First-principles data

SrMgGe [Pnma, No. 62] by HSE06 + spin-orbit coupling → intrinsic a-axis conductivity per unit relaxation time (σa/τ) at T = 300 K 0.0011 ×10¹⁸ per Ω m s, intrinsic a-axis conductivity per unit relaxation time (σa/τ) at T = 600 K 0.097 ×10¹⁸ per Ω m s, intrinsic a-axis conductivity per unit relaxation time (σa/τ) at T = 900 K 0.64 ×10¹⁸ per Ω m s, undoped electrical conductivity over relaxation time along the b axis at 300 K 0.0032 ×10¹⁸ per Ω m s, undoped electrical conductivity over relaxation time along the b axis at 600 K 0.26 ×10¹⁸ per Ω m s, undoped electrical conductivity over relaxation time along the b axis at 900 K 1.5 ×10¹⁸ per Ω m s
beta-PrZnPO [R-3m] by r2SCAN + spin-orbit coupling → intrinsic a-axis conductivity per unit relaxation time (σa/τ) at T = 900 K 0.0023 ×10¹⁸ per Ω m s, relaxation-time-normalized electrical conductivity of the undoped crystal parallel to the c axis at 900 K 0.00037 ×10¹⁸ per Ω m s
AgInSe2 [R-3m] by r2SCAN + spin-orbit coupling (remark: The undoped crystal's own electrons and holes change the coefficient by 10 μV/K or more up to 10²¹ per cm³ at 300 K, up to 10²¹ at 600 K and up to 10²¹ at 900 K, and the second set's often at heavier doping and lower temperature too. Those values hang on the overlap, and on giving electrons and holes the same relaxation time. r2SCAN can close a real gap. HSE06 gives these bands a gap of 0.15 eV) → electrical conductivity per relaxation time σ/τ of the undoped material at 300 K 29 ×10¹⁸ per Ω m s, electrical conductivity per relaxation time σ/τ of the undoped material at 600 K 42 ×10¹⁸ per Ω m s, electrical conductivity per relaxation time σ/τ of the undoped material at 900 K 58 ×10¹⁸ per Ω m s
Ba2Ca2As2O [I4/mmm, No. 139] by r2SCAN + spin-orbit coupling (remark: The undoped crystal's own electrons and holes change the coefficient by 10 μV/K or more up to 10¹⁸ per cm³ at 900 K, and the second set's often at heavier doping and lower temperature too. Those values hang on the gap, and on giving electrons and holes the same relaxation time. r2SCAN usually makes a gap too narrow. HSE06 gives these bands a gap of 0.97 eV) → intrinsic a-axis conductivity per unit relaxation time (σa/τ) at T = 600 K 0.0052 ×10¹⁸ per Ω m s, intrinsic a-axis conductivity per unit relaxation time (σa/τ) at T = 900 K 0.090 ×10¹⁸ per Ω m s, relaxation-time-normalized electrical conductivity of the undoped crystal parallel to the c axis at 600 K 0.00073 ×10¹⁸ per Ω m s, relaxation-time-normalized electrical conductivity of the undoped crystal parallel to the c axis at 900 K 0.011 ×10¹⁸ per Ω m s